At the r2SCAN level, Pd4Pt3Cu4 in R-3m shows a calculated band gap of 0.0 eV.

According to HSE06, ZnCd₂Te₃ in R3m, rhombohedral has a calculated band gap of 1.6 eV.

According to HSE06, InCa₂RbI₆ in Pmn2₁, orthorhombic has a calculated band gap of 3.8 eV.

According to HSE06, Sn₄AuRb₅ in P1̄, triclinic has a calculated band gap of 1.3 eV.

At the HSE06 level, BiCaLi in P4/nmm, tetragonal shows a calculated band gap of 1.3 eV.

According to HSE06, LiB₄F₁₃ in P1, triclinic has a calculated band gap of 10.7 eV.

According to HSE06, W₂Co₂Sr₃O₁₂ in P4̄m2, tetragonal has a calculated band gap of 3.4 eV.

At the HSE06 level, ZnBeGe2N4 in I-4 shows a calculated band gap of 3.9 eV.

At the HSE06 level, Cs2PdI2Br4 in I4/mmm shows a calculated band gap of 0.7 eV.

According to HSE06, Hg₂LiO₂ in C2/m, monoclinic has a calculated band gap of 2.0 eV.

According to r2SCAN, Ba2Fe3O6Te in I4/mmm has a calculated band gap of 1.8 eV.

According to r2SCAN+rVV10, NO₃I in P2₁2₁2₁, orthorhombic has a calculated band gap of 1.6 eV.

According to r2SCAN, forsterite (Mg₂SiO₄) has a calculated band gap of 5.7 eV. In experiments on it, the band gap is 7.8 eV (forsterite).

According to r2SCAN, ScKBr₄ in C2/c, monoclinic has a calculated band gap of 3.2 eV.

According to r2SCANh, LiNaO in I4/mmm, tetragonal has a calculated band gap of 2.8 eV.

According to r2SCAN, Li3Mn6As5 in Imm2 has a calculated band gap of 0.0 eV.

At the HSE06 level, chalcopyrite MgGeAs₂ shows a calculated band gap of 1.6 eV.

At the HSE06 level, V₃Li₂O₇ in P1, triclinic shows a calculated band gap of 2.8 eV.

At the HSE06 level, ordered Ir₂Te₀.₅S₂.₅ in P2₁2₁2, orthorhombic shows a calculated band gap of 1.2 eV.

According to r2SCAN+rVV10, LuK₂Te₂Cl in P6₃/mmc, hexagonal has a calculated band gap of 1.8 eV.

At the HSEsol level, SrCsSb in P4/nmm, tetragonal shows a calculated band gap of 1.9 eV.

At the DD-r2SCANH with spin-orbit coupling level, K₃SbS₄ in I4̄3m, cubic shows a calculated band gap of 4.6 eV.

At the r2SCAN level, Si3P5H7 in P1 shows a calculated band gap of 3.1 eV.

According to HSE06, Ag₃SI in Pmc2₁, orthorhombic has a calculated band gap of 1.1 eV. Experimentally, Ag3SI (β, Pm-3m) has an optical gap of 1.11 eV (298 K, annealed, photoacoustic spectroscopy).